Simulation summary

With optB88-vdW, we obtain for Mg2GeSiN4 (I-4, #82) a theoretical Eg (direct) of 3.398 eV.
With MACE-MPA-0 (machine-learned potential), we obtain for YbHgSn (P63mc, #186) ((0001) in-plane biaxial strain of +2%) a mean atomic volume of 26.5 A^3/atom.
Calculations on BaSrNi2Si2 (Imma, #74) with HSE yield a bulk modulus of 23 GPa.
With PET-OMat-S+D3(BJ) (machine-learned potential), we obtain for La4TeSe3S2 (Pm, #6) a polycrystalline shear modulus in the Voigt-Reuss-Hill approximation of 13.24 GPa, a Hill Young's modulus EH of 34.62 GPa, a frequency of the highest optical mode at Γ in the computed cell of 216.3 1/cm, a ΔH_mix relative to La2Te2S (R-3m) and La2Se2S (R-3m) of 3.318 meV/atom and a Poisson's ratio νH in the Hill approximation of 0.308.
With HSEsol, we obtain for Ta5Ag (P2/m, #10) a theoretical E_gap of 0.00 eV.
With SevenNet-l3i5 (machine-learned potential), we obtain for Na2PbGeSe4 (Cm) (+1.5% biaxial strain in the (010) plane) a mean atomic volume of 26.8 A^3/atom.
With r²SCAN, we obtain for Fe5As (Cmmm, #65) (remark: doubtful: it relaxed to a cell whose proportions differ from the given one's by over 8%) a DOS within ~0.2 eV of EF of 0.653 states/eV per atom, an electron spin polarization in an energy window around EF of -46.47 % and a largest local magnetic moment (spin contribution) of 2.869 μB.
With SevenNet-0 (machine-learned potential), we obtain for K2Ca2BiAs (P4mm, #99) ((001) in-plane biaxial strain of +0.75%) a strain energy per atom of 0.353 meV/atom and an avg. in-plane stress (+ = tension) of 0.199 GPa.
With r²SCAN, we obtain for Al2Se3 (Cc, #9) ((001) in-plane biaxial strain of -2%) a lowest optical-branch frequency at the BZ center (negative for an imaginary mode) of 57.28 1/cm, a ⟨ε∞⟩ of 5.501 and an isotropically averaged refractive index n(λ → ∞) of 2.345.
With MACE-MPA-0 (machine-learned potential), we obtain for YNi (Cmcm) a lowest optical-branch frequency at the BZ center (negative for an imaginary mode) of 123.7 1/cm.
Calculations on Cd5ZnSe4Te2 (Cm, #8) with HSE yield an average distance from Se to its 4 nearest neighbors of 2.661 Å.
With r²SCAN, we obtain for BaNaMg2In2 (P-3m1, #164) (at the lattice parameters of BaCaMg2In2) a basal-plane resistivity due to electron-phonon scattering at 300 K of 35.56 uOhm cm, a phonon-limited resistivity along the c axis at 300 K of 114.8 uOhm cm, a dimensionless electron–phonon coupling λel-ph of 0.560 and a mean free path le of conduction electrons at 300 K of 4.686 nm.
Calculations on Cs2HfBrI5 (I4mm) with PET-MAD-S 1.6 (machine-learned potential) (remark: without LO-TO splitting) yield an ω_max(Γ) of 190 1/cm.
With B3PW91, we obtain for K2PdSe2 (Immm) a theoretical Eg (direct) of 2.692 eV.
Calculations on KRb3Tl2I6 (C2) with GGA-PBEsol yield a mean atomic volume of 44.9 A^3/atom.
Calculations on Mg4TaPN6 (Cm, #8) with PET-OMAD-S (machine-learned potential) yield a mean atomic volume of 12.1 A^3/atom.